At the PBEsol on r2SCAN+rVV10 geometries level, a vacuum-separated ZrO2 (101) slab containing 6 cation planes and constructed from the tetragonal structure (space group P42/nmc) (indexed on a 3.6 × 3.6 × 5.2 Å cell, clean surfaces, 1 Sn substituting for Zr per 45 Å² cell, dopants in the surface cation layer) (remark: not checked against measurements) shows a solution energy (taking up rutile SnO2 and giving off monoclinic ZrO2) of 0.199 eV per Sn and a vacuum-level step change ΔΔE_vac (doped minus undoped, dopant side minus opposite side) of -0.01 eV.